Compound & Symmetry & Functional & Calculated band gap [eV] \\
\hline
orthorhombic ordered Rb0.5K0.5Te & Pmc21 & DFT-HSE06 & 1.55 \\